Sc$_3$AlC$_3$ [#51] | DFT-r2SCAN | elastic constant (C44) 66.7 GPa | elastic constant (C55) 63.2 GPa | elastic constant (C66) 56.7 GPa
La$_2$MnScSe$_6$ [#14] | r2SCAN+rVV10 | elastic constant (C11) 76.8 GPa | elastic constant (C12) 50.4 GPa | elastic constant (C13) 49.0 GPa | elastic constant (C22) 111 GPa | elastic constant (C23) 49.0 GPa | elastic constant (C33) 117 GPa